Simulation summary

* a shorted capacitor of wurtzite Ga0.67Sc0.33N (0001) between Au(111) electrodes, 8 cation planes thick, ordered alloy with zigzag chains of the rarer cation, fcc Au strained to fit the film, abrupt single-domain model: r²SCAN+rVV10 (remark: not checked against measurements) min. principal electrode strain for lattice matching to the film (tensile > 0) -1.6 %, maximum in-plane principal strain applied to the electrode to match the film (positive for tension) -1.6 %
* short-circuited Cr(111)/wurtzite AlN(0001)/Cr(111) capacitor, single-domain film of 8 cation layers, sharp interfaces, bcc Cr electrodes strained to the film lattice: r²SCAN+rVV10 (remark: not checked against measurements) min. principal electrode strain for lattice matching to the film (tensile > 0) 2.8 %, maximum in-plane principal strain applied to the electrode to match the film (positive for tension) 2.8 %
* a shorted capacitor of polar (Pca21) HfO2 (111) between Re(0001) electrodes, 6 cation planes thick, hcp Re strained to fit the film, abrupt single-domain model, polarization counted from cubic fluorite: r²SCAN+rVV10 (remark: not checked against measurements) min. principal electrode strain for lattice matching to the film (tensile > 0) -2.6 %, maximum in-plane principal strain applied to the electrode to match the film (positive for tension) 0.0 %
* short-circuited Ag(111)/ZrO2(111)/Ag(111) capacitor with the film in the ferroelectric Pca2_1 phase, 6-cation-layer monodomain film, abrupt interfaces, face-centered cubic silver strained to match, cubic fluorite as the polarization reference: r²SCAN+rVV10 (remark: not checked against measurements) min. principal electrode strain for lattice matching to the film (tensile > 0) -6.2 %, maximum in-plane principal strain applied to the electrode to match the film (positive for tension) -3.7 %